{"compound": "SrB6 (strontium hexaboride)", "space_group": "Pm-3m", "measured": "formation enthalpy -50.4 kcal/mol (298 K)", "method": "SevenNet-0+D3(BJ) (machine-learned potential)", "formation energy [eV per atom]": -0.51}
{"compound": "In5GaP5Sb", "space_group": "P3m1", "method": "PET-OMat-S (machine-learned potential)", "formation energy [eV per atom]": -0.19}
{"compound": "ZrSeTe", "space_group": "P3m1", "method": "SevenNet-l3i5 (machine-learned potential)", "remark": "doubtful: it includes the strain energy of another functional's geometry", "formation energy [eV per atom]": -1.09}
{"compound": "InGa4Al3Sb6As2", "space_group": "Pm", "method": "PBE", "remark": "doubtful: it includes the strain energy of another functional's geometry", "formation energy [eV per atom]": -0.19}
{"compound": "ordered W0.5Mo0.5S2", "space_group": "Pmmn", "system": "ultrathin sheet, number of layers: 1", "method": "LDA", "remark": "doubtful: it includes the strain energy of another functional's geometry", "formation energy [eV per atom]": -1.02}
{"compound": "LiScS2", "space_group": "R-3m", "method": "optB88-vdW", "remark": "doubtful: it includes the strain energy of another functional's geometry", "formation energy [eV per atom]": -2.09}
{"compound": "In2AlGa2As4Sb", "space_group": "Cm", "method": "r²SCAN", "formation energy [eV per atom]": -0.40}
{"compound": "Hf2TiCN2", "space_group": "Imm2", "method": "LDA", "remark": "doubtful: it includes the strain energy of another functional's geometry", "formation energy [eV per atom]": -1.96}